At the r²SCAN ΔSCF on r²SCAN+rVV10 geometries level, a C atom (in C8H21N2Si; bonded to 3 H and C; one of 4 alike) of reacted SiH2(NEt2)2 (split into C8H21N2Si (on O) and H (on Mo)) on Mo(110) slab with a p(2×1) array of O adatoms in threefold-coordinated hollows (½ monolayer) (coverage 0.55 per nm²) (remark: not checked against measurements; other products may be lower) shows an initial-state part of the C 1s shift (relative to C bonded to 3 H and C in gaseous SiH2(NEt2)2, after adding the adsorbate-free surface's work function) of 0.92 eV.

At the r²SCAN ΔSCF on r²SCAN+rVV10 geometries level, a C atom (bonded to 3 H and N; one of 6 alike) of intact adsorbed SiMe(NMe2)3 on clean Cu(111) (coverage 1.14 per nm²) (remark: not checked against measurements) shows an initial-state part of the C 1s shift (relative to C bonded to 3 H and N in gaseous SiMe(NMe2)3, after adding the adsorbate-free surface's work function) of 1.86 eV.

According to r²SCAN ΔSCF on r²SCAN+rVV10 geometries, a C atom (in a molecule with no bond to the surface; bonded to 2 O and C) of intact adsorbed tBuCOOH on hydroxylated α-Al₂O₃(0001) slab carrying 15.3 bridging OH groups per square nanometer of surface (coverage 0.73 per nm²) (remark: not checked against measurements) has an initial-state part of the C 1s shift (relative to C bonded to 2 O and C in gaseous tBuCOOH) of -0.37 eV.